First-principles data

We ran r²SCAN+rVV10 on BaZnH [P4/nmm, No. 129] and found that its mean atomic volume is 25 Å^3/atom.

When Sc2W2AlC2N [R-3m, No. 166] is calculated with r2SCAN, the net spin moment is 0.0 μB per atom.

We ran r²SCAN with the coupling to phonons on Ba2Sr2Sn3Si [Imm2, No. 44] and found that its Sommerfeld constant γ from r2SCAN is 6.58 mJ/(mol K²).

We ran r²SCAN+rVV10 on Y3AlC [Pm-3m] and found that its ⟨σ_abs⟩/V over the 400–700 nm band for a small sphere in H₂O is 11.8 μm² per μm³.

We ran r2SCAN on V3MoP4 [P63/mmc, No. 194] and found that its mean atomic volume is 14 Å^3/atom.

We ran r²SCAN+rVV10 on Rb2C6H [P-3m1, No. 164] and found that its width of the transparency window above the lowest plasmon is 0.99 eV, its bandwidth of hyperbolic dispersion is 0.60 eV, its chroma C* is 80, its L* is 73, its CIE a* is -3 and its b* (yellowness/blueness) is 80.

We ran r2SCAN on Th2Re3Al [P63/mmc] and found that its net spin moment is 0.0 μB per atom.

When KLiPdSb2 [Cmcm, No. 63] is calculated with r²SCAN+rVV10, the density ρ is 5.11 g/cm3, the energy above the convex hull of competing phases is 49 meV/atom and the cohesive energy of the solid is 3.05 eV atom⁻¹.

We ran r2SCAN on NaBiO2 [C2/c, No. 15] and found that its net spin moment is 0.0 μB per atom.

We ran r²SCAN+rVV10 on YNi4As2 [P42/mnm, No. 136] and found that its net spin moment is 0.0 μB per atom.

We ran r2SCAN on Pt3Ga4Ge2 [I4/mmm, No. 139] and found that its net spin moment is 0.0 μB per atom.

When MgRh2In [Fm-3m, No. 225] is calculated with r2SCAN, the mean atomic volume is 16 Å^3/atom.